Simulation summary

- Au₄Cs₅I (P4/mmm): r2SCAN meta-GGA nearest neighbours (Cs–Au) 3.72 Å, nearest neighbours (Cs–I) 3.89 Å
- B₄Mo₃Ti₃ (Amm2): r2SCAN meta-GGA nearest neighbours (B–B) 1.82 Å, nearest neighbours (Mo–B) 2.35 Å, nearest neighbours (Ti–B) 2.35 Å